Crystal & Space group & System & Theory & ΔH$_{mix}$ [meV/atom] & Mixing enthalpy interaction parameter [eV per shared site] & Calculated density [g/cm3] & Excess volume over the linear Vegard interpolation between end members [%] \\
\hline
(Bi$_{0.6335}$Sb$_{0.3665}$)$_{2}$Te$_{3}$ & R$\bar{3}$m & disordered solid solution & r²SCAN+rVV10 & 1.3 & 0.014 & 7.14 & 0.0 \\